{"compound": "amorphous InGaZnO4", "system": "O atom (neighbours Ga at 1.85 Å (which has 3 O), Zn at 1.91 Å (3 O), Zn at 1.98 Å (4 O); 2.87 Å from the defect) at an O vacancy holding one H (charge 0; as H on metal; the missing O was bonded to 2 Ga and 2 Zn; nearest metals Zn at 1.7 Å, Zn at 2.0 Å, Ga at 2.2 Å, Ga at 2.4 Å and Zn at 3.4 Å)", "method": "LAK on r2SCAN geometries", "remark": "not checked against measurements; a learned potential made the glass; this form is never the stable one in HSE06", "¹⁷O Fermi contact term [MHz]": -51.7, "¹⁷O hyperfine principal value (smallest in magnitude) [MHz]": -40.3, "intermediate-magnitude ¹⁷O A-tensor principal component [MHz]": -40.9, "largest-magnitude principal value of the ¹⁷O hyperfine tensor [MHz]": -73.8}